DFT-r2SCAN gives monoclinic Ga2ZnBa8 (space group C2/m) a mean atomic volume of 43.4 Å^3/atom. PET-MAD-S 1.6 (machine-learned potential) predicts that cubic Ti6CSb2 (space group Fm-3m) has a mean atomic volume of 16.1 Å^3/atom. vdW-DF3-opt1 predicts that orthorhombic Zn3HgS4 (space group Amm2) has a mean atomic volume of 20.8 Å^3/atom. r2SCAN+SOC predicts that tetragonal Ga2AgPt2 (space group P4/mbm) has a mean atomic volume of 15.7 Å^3/atom. MACE-MPA-0 (machine-learned potential) predicts that MgCd2Y3Au2Ag (space group Amm2) has a mean atomic volume of 23.3 Å^3/atom. BEEF-vdW predicts that tetragonal Ag5LiY4La2 (space group I4/mmm) has a mean atomic volume of 25.9 Å^3/atom. DFT-PBEsol predicts that monoclinic Ca2C2At (space group C2/c) has a mean atomic volume of 22.4 Å^3/atom. DFT-PBEsol predicts that orthorhombic V3K2RbCl18 (space group Imm2) has a mean atomic volume of 27.9 Å^3/atom. DFT-PBEsol gives tetragonal AlZr4 (space group I4/m) a mean atomic volume of 20.9 Å^3/atom. GAM predicts that AgPd4Sn (space group F-43m) has a mean atomic volume of 18.3 Å^3/atom. DFT-PBEsol predicts that orthorhombic Ag2Ta3 (space group Fmmm) (remark: doubtful: it relaxed to a cell whose proportions differ from the given one's by over 8%) has a mean atomic volume of 17.2 Å^3/atom. PET-OMat-S (machine-learned potential) predicts that orthorhombic NiTa2Zr4Ge2 (space group Amm2) has a mean atomic volume of 18.6 Å^3/atom.